Task: estimate the HSE06 hybrid DFT result for a Sc_Hf-Sc_Hf pair in monoclinic HfO2 (P21/c) (charge -1, spin 1/2, about C1 symmetry, nucleus: Sc with 7 O at 2.06 to 2.33 Å, part of the defect, 2.17 Å from the atom with the most spin) (remark: this charge is never the stable one).
Answer: net spin on the atom (in its Voronoi cell) -0.009 electrons, net s spin on the atom (in its PAW sphere) -0.001 electrons, net p spin on the atom (in its PAW sphere) -0.002 electrons and net d spin on the atom (in its PAW sphere) -0.009 electrons

Task: estimate the PBEsol on HSE06 geometries result for a Sc_Si-As_Si pair in 4H-SiC (4H polytype, charge +1, spin 1/2, on the hexagonal site of Si and the quasi-cubic site of Si, about Cs symmetry, nucleus: Si with 4 C at 1.86 to 1.90 Å, 1.88 Å from the atom with the most spin).
Answer: net spin on the atom (in its Voronoi cell) 0.009 electrons